DFT results

## orthorhombic Fr2BeTe2 (No. 72)
r²SCAN+rVV10 shifted to the HSE06 gap results
n (E ∥ a, λ = 589 nm): 2.33
refractive index along the b axis at 589 nm: 2.35
refractive index along the c axis at 589 nm: 2.44

## monoclinic C13H12N4O (No. 4)
r²SCAN+rVV10 results
valence-band separation Ev1 − Ev2: 0.00 eV

## triclinic Ac2B4O9 (No. 2)
r2SCAN results
mean atoms-in-molecules (AIM) charge on Ac: 2.37 e
mean atoms-in-molecules (AIM) charge on B: 2.43 e
mean atoms-in-molecules (AIM) charge on O: -1.61 e

## La2Pd5Ga (I4mm)
r2SCAN results
σ_abs/V for a small spherical nanoparticle in water at λ = 400–700 nm: 18 μm²/μm³
σ_abs/V for a small spherical nanoparticle in water at λ = 700–1350 nm: 5.7 μm²/μm³